Calculated properties

## CrNi2 (I4/mmm)
HSE06 results
remark: doubtful: it includes the strain energy of another functional's geometry
formation energy: 0.57 eV/atom

## Au$_5$Y (F$\bar{4}$3m, cubic)
HSE06 results
remark: doubtful: it includes the strain energy of another functional's geometry
formation energy: -0.46 eV/atom

## platinous sulfide (P4$_2$/m, tetragonal)
HSE06 results
formation energy: -0.59 eV/atom
observed: PtS (cooperite, P42/mmc): formation enthalpy -81.6 kJ/mol

## Al$_3$Nb$_2$Hf$_4$C$_3$ (C2/c, monoclinic)
HSE06 results
formation energy: -0.77 eV/atom

## ordered Hf$_{0.75}$Ti$_{0.25}$Se$_2$ (P2/m, monoclinic)
rVV10 results
formation energy: -1.22 eV/atom

## PtRhScMg (F$\bar{4}$3m, cubic)
PET-MAD-S 1.6 (machine-learned potential) results
formation energy: -1.02 eV/atom

## BiInTi$_4$N$_2$ (P$\bar{6}$m2, hexagonal)
r²SCAN+SOC results
remark: doubtful: it includes the strain energy of another functional's geometry
formation energy: -1.05 eV/atom

## Al3SbAs2 (Cmcm)
PBEsol results
formation energy: -0.16 eV/atom

## ordered Hf$_{0.5}$Ti$_{0.5}$VSe$_4$ (C2/m, monoclinic)
rVV10 results
formation energy: -0.88 eV/atom

## ordered Mg$_{0.5}$Hg$_{0.5}$Te (C2/c, monoclinic)
HSE06 results
formation energy: -0.58 eV/atom

## Zn$_3$Mg$_2$S$_2$O$_3$ (P1, triclinic)
PBEsol results
formation energy: -1.53 eV/atom

## GaLiK$_2$As$_2$ (Cmce, orthorhombic)
LDA results
remark: doubtful: it includes the strain energy of another functional's geometry
formation energy: -0.68 eV/atom

## Pd$_2$AsTe (P2$_1$/c, monoclinic)
PET-MAD-S 1.6 (machine-learned potential) results
formation energy: -0.33 eV/atom

## RhIrLaAs$_2$ (P4/nmm, tetragonal)
rev-vdW-DF2 results
remark: doubtful: it includes the strain energy of another functional's geometry
formation energy: -0.80 eV/atom

## Al$_2$In$_3$N$_2$P$_3$ (Imm2, orthorhombic)
r²SCAN+rVV10 results
formation energy: -0.38 eV/atom

## ordered Sb$_2$AsTe$_{0.5}$Se$_{1.5}$ (Cm, monoclinic)
vdW-DF2 results
remark: doubtful: it includes the strain energy of another functional's geometry
formation energy: -0.02 eV/atom

## Zn$_4$Pd$_4$Ba$_3$ (I$\bar{4}$3m, cubic)
LDA results
remark: doubtful: it includes the strain energy of another functional's geometry
formation energy: -0.46 eV/atom

## Ir3Zn2Ga (Cmmm)
SevenNet-0 (machine-learned potential) results
formation energy: -0.28 eV/atom

## CaMgP2Te3Se3 (P1)
MACE-MPA-0+D3(BJ) (machine-learned potential) results
formation energy: -0.59 eV/atom

## Rh$_3$Y$_2$Si (P6$_3$/mmc, hexagonal)
r2SCAN results
formation energy: -0.99 eV/atom

## Zr$_2$Hf$_2$S$_5$O (Cm, monoclinic)
r2SCAN results
formation energy: -2.03 eV/atom

## Al$_3$Sc$_4$YN$_8$ (R3m, rhombohedral)
SevenNet-l3i5+D3(BJ) (machine-learned potential) results
formation energy: -1.70 eV/atom

## Na4In4As3P (P1)
PBEsol results
formation energy: -0.32 eV/atom

## In$_2$Sb$_3$GaTe$_9$ (Cm, monoclinic)
MACE-MPA-0 (machine-learned potential) results
remark: doubtful: it includes the strain energy of another functional's geometry
formation energy: -0.21 eV/atom